DFT results

Task: estimate the r2SCAN result for monoclinic K₁₅MgSc₂In₁₃SnO₃₂ [Cm].
Answer: formation energy -1.96 eV per atom

Task: estimate the HSEsol result for S3O8 [P1].
Answer: formation energy -1.09 eV per atom